DFT results

Crystal, Space group, Theory, Result
BaCaGa4O8, P-31m, r2SCAN, mean net atomic charge of Ba from Bader analysis 1.61 e; mean net atomic charge of Ca from Bader analysis 1.64 e; mean net atomic charge of Ga from Bader analysis 1.91 e; mean net atomic charge of O from Bader analysis -1.36 e
Cu2Mg9Y, I41/amd, r2SCAN, mean net atomic charge of Y from Bader analysis 1.39 e; mean net atomic charge of Cu from Bader analysis -4.37 e
Ca2FN2, C2/c, r2SCAN, mean net atomic charge of Ca from Bader analysis 1.48 e; mean net atomic charge of N from Bader analysis -1.04 e; mean net atomic charge of F from Bader analysis -0.89 e
Bi4Ni2Pd, C2/m, r2SCAN, mean net atomic charge of Ni from Bader analysis -0.26 e; mean net atomic charge of Pd from Bader analysis -0.42 e; mean net atomic charge of Bi from Bader analysis 0.23 e
F5MgPu, C2/c, r2SCAN+U, mean net atomic charge of Mg from Bader analysis 1.80 e; mean net atomic charge of Pu from Bader analysis 2.35 e; mean net atomic charge of F from Bader analysis -0.83 e
BaMn2Nd2O7, I4/mmm, r2SCAN+U, mean net atomic charge of Ba from Bader analysis 1.57 e; mean net atomic charge of Nd from Bader analysis 2.17 e; mean net atomic charge of Mn from Bader analysis 1.78 e; mean net atomic charge of O from Bader analysis -1.35 e
C10H20N4O4S, P-1, r2SCAN+rVV10, mean net atomic charge of C from Bader analysis 0.61 e; mean net atomic charge of H from Bader analysis 0.22 e; mean net atomic charge of O from Bader analysis -1.27 e; mean net atomic charge of N from Bader analysis -1.33 e; mean net atomic charge of S from Bader analysis -0.04 e
Li3Sr2TaN4, Pnnm, r2SCAN, mean net atomic charge of Li from Bader analysis 0.86 e; mean net atomic charge of Sr from Bader analysis 1.45 e; mean net atomic charge of Ta from Bader analysis 2.27 e; mean net atomic charge of N from Bader analysis -1.94 e